Calculated properties

crystal; symmetry; case; method; remark; result
SF3⁺ formation from gas-phase SF4 (e⁻ + SF4 → SF3⁺ + F + 2e⁻); -; -; ωB97M-V//ωB97X-D3(BJ); not checked against measurements; thermodynamic threshold (T = 0 K) 12.33 eV
reaction Mo(CH3C(CH2)(CH3)N)* → Mo* + CH3C(CH2)(CH3)N* on Si-terminated hexagonal MoSi2(10-11); -; -; harmonic transition-state theory on RPBE//rev-vdW-DF2; "the saddle has no imaginary mode on a rigid slab; the surface itself rearranges; the barrier may be too low, as DFT didn't follow the whole path; a much lower path may exist"; "log10 of the forward rate coefficient in s⁻¹ at 200 °C -6.7; log10 of the forward rate coefficient in s⁻¹ at 300 °C -3.4; log10 of the forward rate coefficient in s⁻¹ at 400 °C -1.1; log10 of the backward rate constant in site⁻¹ s⁻¹ at 300 °C and unit coverages 5.8"
reactant complex of the gas-phase protolysis MoH2Cp2 + CH3OH → MoH(CH3O)Cp2 + H2; -; singlet; ωB97X-D3(BJ); -; "internuclear distance R(H–H) of the bond created by the reaction 1.91 Å; Mayer bond index for the H-H bond formed by the reaction 0.03"
amorphous SiO2 with 4.1 OH per nm²; -; "reaction O-H* + MoCl5 → O-MoCl4* + HCl at a full inhibitor layer of HCOOH (bound by HCOOH + OH* → CHO2* + H2O; 4.1 per nm²), less one molecule per cell,, 1.45 nm² cell"; rev-vdW-DF2//r2SCAN+rVV10; "not checked against measurements; one patch of a glass that a learned potential made; the slab has a lower form"; "transition-state level, with the zero of energy at the separated reactants 0.91 eV; reaction barrier from the adsorbed state 1.71 eV; ETS(inhibited) − ETS(uninhibited), each at its best site 1.22 eV; ΔE, separated reactants → adsorbed products -0.09 eV; E(separated products) − E(separated reactants) 0.30 eV"
CHCHCCHCH adsorbed on the Al-terminated θ-CuAl2(001) surface; -; -; rev-vdW-DF2; this method missed its lab check; formation energy referenced to gas-phase CH4 and H2 5.29 eV
self-supporting (101)-cut sheet of tetragonal anatase (I41/amd) TiO2 made up of 5 layers of cations; -; bare; r2SCAN on r2SCAN+rVV10 geometries; not checked against measurements; "surface energy γ (mean of both faces) 0.68 J/m^2; vacuum-level difference ΔE_vac between the two sides (absolute value) 0.01 eV"
layered hexagonal (held flat) Al0.75Sc0.25N with P on 8.33% of the anion sites; -; stress-free, one quasi-random Al36Sc12P4N44 cell; r2SCAN+rVV10; -; "volume per cation 22.62 Å³; c/a lattice parameter ratio 1.282"
diamond cubic Si; Fd-3m; interstitial S, in the lowest form on its migration path; r²SCAN; this method missed its lab check; "lowest principal elastic dipole moment at charge 0 (positive sign: defect expands the lattice) 3.7 eV; middle principal value of the elastic dipole tensor Pij at q = 0 (positive = expands the crystal) 5.6 eV; largest principal value of the elastic dipole tensor in charge state 0 (positive for lattice expansion) 24.7 eV"
Σ3 (111)[1-10] symmetric tilt grain boundary of CsCl-structured RuAl with substitutional Cu on Al sites; -; 3.24 solute atoms per nm²; r2SCAN + Landauer transport; "this method missed its lab check on pure metals' clean boundaries; may not be converged"; "additional specific resistance due to the solute -0.22 fΩ m²; resistance-area product 1.28 fΩ m²; mean electron reflection probability 64.0 %; ballistic Landauer conductance per unit area 0.4999 ×10¹⁵ S/m²"
gaseous RuOCl4⁻; -; doublet, anion of: tetrachlorooxoruthenium; ωB97X-D3(BJ); -; "Ru–O interatomic distance 1.637 Å; shortest centre–ligand Ru–Cl bond distance 2.236 Å; maximum centre-to-ligand Ru–Cl distance 2.346 Å; θ_min(Cl–Ru–Cl) 88 degrees; largest chlorine–ruthenium–chlorine bond angle 171 degrees; smallest angle subtended at ruthenium by its chlorine and oxygen neighbours 95 degrees"
C2O4 dianion in water; -; "singlet; ligand, in any protonation state: oxalate"; B3LYP-D4/C-PCM with no outer waters; -; highest harmonic frequency 1553 1/cm
bare Ru(0001); -; "reaction SiMe2(nOct)(NMe2) → C12H28NSi* + H* (by C-H scission; SiMe2(nOct)(NMe2) = (dimethylamino)dimethyl(octyl)silane), 1.57 nm² cell, gas at 10 Pa"; transition-state theory on rev-vdW-DF2//r2SCAN+rVV10; "this method missed its lab check on sticking probabilities; assumes that the H is carried off; crowded by its periodic images"; "log10 of the site-normalized net reaction rate in s⁻¹ at 150 °C, with competing channels neglected 4.2; log10 of the site-normalized net reaction rate in s⁻¹ at 250 °C, with competing channels neglected 4.2; log10 of the site-normalized net reaction rate in s⁻¹ at 350 °C, with competing channels neglected 4.2; log10 of the site-normalized net reaction rate in s⁻¹ at 450 °C, with competing channels neglected 4.1"
non-crystalline In–Ga–Zn oxide with [In]:[Ga]:[Zn] = 3:1:2; -; 24 Zn atoms, defect-free, quenched sample 2; r²SCAN; "not checked against measurements; a learned potential made the glass"; "standard deviation of the initial-state Zn 1s core-level shift across atoms 0.20 eV; minimum initial-state Zn 1s binding energy shift relative to the mean -0.35 eV; max. initial-state Zn 1s BE shift (vs. the mean of these Zn atoms) 0.42 eV"
non-crystalline In-Ga oxide of metal composition In:Ga = 1:1; -; "In atom (bonded to 5 O; 3.76 Å from the defect) at an O vacancy holding two H (charge +2; as one H on metal and a hydroxyl; the missing O was bonded to 1 In and 2 Ga; nearest metals Ga at 1.8 Å, Ga at 1.9 Å, In at 2.4 Å, Ga at 3.4 Å and In at 3.8 Å)"; LAK on r2SCAN geometries; "such values missed their lab check, which had only other elements; a learned potential made the glass"; C_Q(¹¹⁵In) -271 MHz
HZO (HfZrO4); Pc; oxygen-site vacancy complexed with a zirconium-site vacancy, an ordered alloy, in its lowest form at each charge; HSE; not checked against measurements; "variation in defect formation energy with Fermi level at the top of the valence band, charge state -4, isotropic volume change of -1.5% 167 meV; variation in defect formation energy with Fermi level at the top of the valence band, charge state -4, isotropic volume change of +1.5% -180 meV; strain-induced shift in formation energy under -2% in-plane biaxial strain on (001), q = -4, EF = E_VBM 46 meV; strain-induced shift in formation energy under +2% in-plane biaxial strain on (001), q = -4, EF = E_VBM -276 meV; change in defect formation energy at -1% strain under uniaxial stress along [100], charge state -4, Fermi level at the VBM -64 meV; change in defect formation energy at +1% strain under uniaxial stress along [100], charge state -4, Fermi level at the VBM 44 meV"
SiH3N(CH3)2 adsorbed on Si-terminated ZrSi2(021) (axes c < a < b); -; -; rev-vdW-DF2; -; d_max(Si-H) within the adsorbate 1.63 Å
B/P co-doped amorphous silica (3 B and 2 P per 14 Si, Si28B6P4O75 supercell); -; reaction B-O + H2O → B-OH + H-O of one molecule with one B-O bond, at one 1.37 Å bond picked as typical, with the attacked B bonded to 3 O, and the leaving O to 1 B and 1 Si at an angle of 138° to the bond; r2SCAN on r2SCAN+rVV10 geometries; "barely checked against measurements; the glass is a bond-switching model; probably about 0.2 eV too low, to judge by coupled cluster on molecules"; "saddle-point energy (isolated molecule + pristine glass taken as zero) 0.98 eV; activation barrier ΔE‡ referenced to the molecule's most stable precursor state at the bond 1.35 eV"
germanium monolayer on silicon (001)-(2×1), hydrogen-passivated away from the reaction site; -; "reaction AsHC(CH3)3* → AsH2* + CH2C(CH3)2(g) (β-hydride elimination; the group's β H atom goes to the As atom that bore the alkyl) at the two atoms of one dimer (Ge-AsHC(CH3)3 and Ge-H), 2.36 nm² cell"; r2SCAN+rVV10; -; change in zero-point energy on reaction to the separated products -0.19 eV
t-HfO2 (112) slab in vacuum (P42/nmc, 8 cation layers); -; indexed on a 3.6 × 3.6 × 5.2 Å cell, with 3 × (O added as a peroxide) on each face per 36 Å² cell; r2SCAN+rVV10; "not checked against measurements; it may have no barrier to the lower form; only metastable"; "surface energy γ (mean of both faces, relative to the crystal and free O2 at 0 K) 2.36 J/m^2; E − E_ref (ref.: bulk monoclinic P21/c with isolated O2 at 0 K) 798.2 meV per cation; E_ads per O bound as peroxide (vs. bare film + O2, negative if favorable) 0.208 eV; energy relative to the most stable structure found for this film 23 meV per cation; vacuum-level difference ΔE_vac between the two sides (absolute value) 0.01 eV; ionisation potential shift relative to the clean slab (measured from the bulk valence band maximum, averaged over the two faces) 2.44 eV"
gas-phase reaction ZnMe(Me-amd) → ZnMe + Me-amd; -; Me-amd: N,N'-dimethylacetamidinato; ωB97M-V//PBE0-D3(BJ); "not checked against measurements; unsure, as CCSD(T) disagrees"; "bond dissociation enthalpy at 298 K 354.2 kJ mol⁻¹; ΔrG (298 K, 1 bar) 309 kJ mol⁻¹; ΔrG (500 K, 1 bar) 275 kJ mol⁻¹; ΔrG (700 K, 1 bar) 241 kJ mol⁻¹"
N(CH3)2 adlayer on the Al/Sc-terminated Al3Sc(111) surface; -; 1.16 nm² cell; optB88-vdW//rev-vdW-DF2; "not checked against measurements; the surface itself rearranges"; ΔEf per adsorbate at θ = 6.0 nm⁻² (ref. CH4(g), NH3(g), H2(g)) 1.44 eV
non-crystalline In–Ga–Zn oxide with [In]:[Ga]:[Zn] = 1:3:2; -; "O atom (bonded to 1 Ga and 2 Zn; 2.69 Å from the defect) at interstitial H (charge -1; as a hydroxyl; nearest metals Ga at 2.3 Å, Zn at 2.5 Å, Ga at 2.8 Å, Zn at 2.8 Å and Ga at 2.9 Å)"; LAK on r2SCAN geometries; "such values missed their lab check; a learned potential made the glass; metals trap two of the electrons, and in HSE06 such forms are almost never as stable as charge +1"; NQCC C_Q for ¹⁷O 5.45 MHz
the gas-phase dissociative electron attachment e⁻ + SiH2Br → SiHBr⁻ + H; -; -; CCSD(T)//ωB97X-D3(BJ); not checked against measurements; thermodynamic threshold (T = 0 K) 1.19 eV
amorphous InGaZnO4 of low density (5.53 g/cm³); -; "In atom (with a share of the trapped electrons; neighbours O at 2.07, 2.21, 2.29 and 2.32 Å; nearest metal Zn at 2.80 Å; 1.55 Å from the defect) at an O vacancy (charge 0; the missing O was bonded to 2 In and 2 Zn; nearest metals In at 1.6 Å, In at 1.9 Å, Zn at 2.4 Å, Zn at 3.1 Å and Ga at 3.6 Å)"; r2SCAN ΔSCF; "not checked against measurements; a learned potential made the glass"; ΔBE(In 3d) relative to the In mean in the defect-free film -0.52 eV
iridium (Ir); Fm-3m; cobalt replacing iridium at the 60-degree (1/2)⟨110⟩ dislocation, Burgers vector 1/2⟨110⟩, line along ⟨110⟩, glide plane (111), one defect per 8.1 Å of line; RPBE on PBEsol geometries; the same calculation in r2SCAN missed its lab check in other metals; segregation energy to the dislocation, sign chosen so that positive means attraction 0.40 eV
freestanding ZrO2 membrane with (101) faces and 4 cation layers, derived from the polar oIII polymorph (Pca2_1); -; polar axis c, with 3 H2O taken up on each face and 1 × (H⁺ taken off on the positive face and H⁺ added on the negative face) per 37 Å² cell; LDA on r2SCAN+rVV10 geometries; "not checked against measurements; sensitive to the arrangement of H"; vacuum level offset ΔE_vac (positive polar face minus negative polar face) -0.38 eV
single Cu adatom at an A-type step on Cu(111) with Bi in every other edge site; -; -; r2SCAN+rVV10; "this method missed its lab check on metal adatoms; the added element's arrangement is assumed; one such structure, met by chance"; adsorption energy from the free atom, once it has entered or rearranged the surface -4.051 eV
the gas-phase dissociation InMe(OSiMe3)⁻ → In(OSiMe3) + CH3⁻; -; -; ωB97M-V//ωB97X-D3(BJ); not checked against measurements; energy of dissociation at 0 K 2.47 eV
the gas-phase dissociative ionization e⁻ + B2(OH)4 → B(OH)2⁺ + B(OH)2 + 2 e⁻; -; parent molecule: tetrahydroxydiboron; r2SCAN-D4//ωB97X-D3(BJ); not checked against measurements; thermodynamic threshold (T = 0 K) 10.93 eV
HCHO on an amorphous Al2O3 film surface with [OH] = 7.2 nm⁻²; -; coverage 0.90 per nm², intact; rev-vdW-DF2//r2SCAN+rVV10; "not checked against measurements; one small patch, and a learned potential made the glass; the surface is metastable, as it has a lower form; at best metastable, as a reacted form is lower in r2SCAN+rVV10"; E_slab+ads − E_slab − E_ads,free -0.81 eV
gas-phase reaction SiF3(NEt2) → SiF3 + NEt2; -; -; PBE0-D3(BJ); -; "r(Si-N), leaving ligand, reactant geometry 1.671 Å; total Mayer-Wiberg bond order to the leaving ligand 0.90; relaxed force constant of the dissociating bond 528 N/m; Q_Bader(L), L = leaving ligand, reactant geometry -0.73 e; unrelaxed electronic dissociation energy 451 kJ mol⁻¹"
Fe-doped monoclinic HfO2 (P21/c) with Fe on 18.8% of cation sites and charge-compensating vacancies on 4.69% of O sites; -; stress-free, one quasi-random Hf26Fe6O61 cell; LDA; not checked against measurements; "pseudocubic lattice parameter, shortest axis 5.046 Å; intermediate pseudocubic lattice constant 5.076 Å; longest pseudocubic axis 5.211 Å"